Crystal, Symmetry, System, Theory, Result
CdMg2Te3, No. 9, T = 300 K, r2SCAN+rVV10, 100 × F_cubic/F_harmonic at classical thermal displacements 23; Γ_4ph as a percentage of Γ_total for heat-carrying phonons 18
6H-zinc monoselenide, -, T = 300 K, r²SCAN, 100 × F_cubic/F_harmonic at classical thermal displacements 22; Γ_4ph as a percentage of Γ_total for heat-carrying phonons 16; 100 × κC/(κP + κC) 2
AlAgSiTe4, No. 82, T = 600 K, r2SCAN+rVV10, 100 × F_cubic/F_harmonic at classical thermal displacements 27; Γ_4ph as a percentage of Γ_total for heat-carrying phonons 19; 100 × κC/(κP + κC) 7
Bi2Ir2NbSc, No. 31, T = 300 K, r²SCAN, 100 × F_cubic/F_harmonic at classical thermal displacements 14; Γ_4ph as a percentage of Γ_total for heat-carrying phonons 4; 100 × κC/(κP + κC) 1
MgZnSi2P4, I-4, at 300 K, r²SCAN, 100 × F_cubic/F_harmonic at classical thermal displacements 16; Γ_4ph as a percentage of Γ_total for heat-carrying phonons 6; 100 × κC/(κP + κC) 1
AlMgON, No. 29, T = 600 K, r²SCAN, 100 × F_cubic/F_harmonic at classical thermal displacements 20; Γ_4ph as a percentage of Γ_total for heat-carrying phonons 8; 100 × κC/(κP + κC) 3
β-sodium metagallate, -, T = 300 K, r²SCAN, 100 × F_cubic/F_harmonic at classical thermal displacements 19; Γ_4ph as a percentage of Γ_total for heat-carrying phonons 7; 100 × κC/(κP + κC) 4
AlSrGeF, No. 129, T = 600 K, r²SCAN, 100 × F_cubic/F_harmonic at classical thermal displacements 28; Γ_4ph as a percentage of Γ_total for heat-carrying phonons 15; 100 × κC/(κP + κC) 6